Simulation summary

A surface Ir atom (bonded to 9 Ir, and to N of the adsorbate; 0.1 Å above the adsorbate-free surface's top heavy atom; one of 2 alike) beside the adsorbed product of the step N2H4 → NH2* + NH2* (N2H4 dissociates at its N-N bond) on bare Ir(111) slab (at a coverage of 0.98/nm²) was studied in PBEsol ΔSCF on r²SCAN+rVV10 geometries (remark: the product may have lower forms), where its Ir 4f7/2 XPS peak position on a Fermi-referenced binding-energy scale calibrated with one measured line equals 60.77 eV and its XPS chemical shift of Ir 4f7/2 from the substrate component equals -0.04 eV.